With r²SCAN, we obtain for rhenium incorporated on the zirconium sublattice (ReZr) in monoclinic zirconia (total magnetization (μB): 0 for q = -3, 1 for q = -4, metastable minimum for q = -3) (remark: one charge is never the lowest (negative U); a lower electronic state was found; the host also self-traps holes; such barriers missed their lab check, and real ones can be far lower) an activation barrier for capture of a hole at charge -4, Marcus model of 1.67 eV.

With r²SCAN, we obtain for lithium incorporated on the hafnium sublattice (LiHf) in baddeleyite-type hafnium oxide (total magnetization (μB): 1 for q = -2, 0 for q = -3) (remark: one charge is never the lowest (negative U); from an extrapolated curve; such barriers missed their lab check, and real ones can be far lower) a Marcus electron-capture barrier, q = -2 of 2.16 eV.

Calculations on rhenium incorporated on the silicon sublattice (ReSi) in low quartz (silica) (total magnetization (μB): 4 for q = -1, 3 for q = -2, metastable minimum for q = -1) with r²SCAN (remark: a lower electronic state was found; one vibration describes it poorly; from an extrapolated curve; such barriers missed their lab check, and real ones can be far lower) yield a Marcus electron-capture barrier, q = -1 of 0.16 eV and an activation barrier for capture of a hole at charge -2, Marcus model of 0.56 eV.

Calculations on an interstitial molybdenum atom (Mo(i)) in wurtzite gallium nitride (total magnetization (μB): 2 for q = +4, 3 for q = +3, metastable minimum for q = +4) with HSE06 (remark: such barriers missed their lab check, and real ones can be far lower) yield a Marcus electron-capture barrier, q = +4 of 1.29 eV, an E_b,p (classical, CC diagram, q = +3 before capture) of 0.06 eV and an activation barrier for capture of a hole at charge +3, Marcus model of 0.06 eV.

With HISS, we obtain for the gallium–vacancy complex (GaSi–VSi) in zinc blende Si0.5Ge0.5 (alloy with ordered site occupancy, spin-only moment 0 μ_B at charge state -1, 1 μ_B at charge state -2) (remark: the same atoms are lower as another defect; the spin is unsure; a lower electronic state was found; the pair isn't bound at some charges; such barriers missed their lab check, and real ones can be far lower) a Marcus electron-capture barrier, q = -1 of 0.25 eV and an activation barrier for capture of a hole at charge -2, Marcus model of 0.91 eV.

Calculations on the lithium–vacancy complex (LiZn–VIn) in InGaZnO4 (IGZO) in P2/m (with an ordered cation distribution, In sublattice site surrounded by 6 O at 2.19 Å on average, net spin moment 1 μB when the charge is -1 and 2 μB when it is -2, in a metastable geometry when it is -1) with DD-r2SCAN (remark: may be a broken-symmetry spin state; one charge is never the lowest (negative U); the carrier changes its orbital on the way; such barriers missed their lab check, and real ones can be far lower) yield an activation barrier for capture of a hole at charge -2, Marcus model of 0.02 eV.

With DD-r2SCAN, we obtain for the silicon–vacancy complex (SiN–VN) in β-silicon nitride (at N sites with 3 Si neighbors (average 1.73 Å) and 3 Si neighbors (average 1.74 Å), spin moment 0 μB in the +2 charge state and 1 μB in the +1 charge state, with the +2 charge state in a metastable structure) (remark: such barriers missed their lab check, and real ones can be far lower) an activation barrier for capture of a hole at charge +1, Marcus model of 0.16 eV.

With HISS, we obtain for an interstitial osmium atom (Os(i)) in c-silicon (total magnetization (μB): 1 for q = +1, 2 for q = 0) (remark: such barriers missed their lab check, and real ones can be far lower) an activation barrier for capture of a hole at charge 0, Marcus model of 2.04 eV.

Calculations on a missing silicon atom (VSi) in Si2N2O (disilicon dinitride oxide) in Cmc2_1 (total magnetization (μB): 1 for q = +1, 0 for q = 0) with DD-r2SCAN (remark: such barriers missed their lab check, and real ones can be far lower) yield an activation barrier for capture of a hole at charge 0, Marcus model of 0.22 eV.

With DD-r2SCAN, we obtain for sulfur incorporated on the oxygen sublattice (SO) in B1 magnesium oxide (total magnetization (μB): 0 for q = +2, 1 for q = +1) (remark: a lower electronic state was found; one vibration describes it poorly; such barriers missed their lab check, and real ones can be far lower) a Marcus electron-capture barrier, q = +2 of 1.50 eV, an E_b,p (classical, CC diagram, q = +1 before capture) of 0.21 eV and an activation barrier for capture of a hole at charge +1, Marcus model of 0.18 eV.

With r²SCAN, we obtain for a missing aluminum atom (VAl) in 2H-aluminum nitride (total magnetization (μB): 2 for q = -1, 1 for q = -2) (remark: such barriers missed their lab check, and real ones can be far lower) an activation barrier for capture of a hole at charge -2, Marcus model of 1.06 eV.

Calculations on Pt on Hf's site in HfZrO4 in Pc (net spin 0 μB at charge -2 and 1 μB at charge -3, in a metastable form at charge -2) with DD-r2SCAN (remark: it has rearranged away from the named sites; one charge is never the lowest (negative U); such barriers missed their lab check, and real ones can be far lower) yield a Marcus electron-capture barrier, q = -2 of 0.00 eV.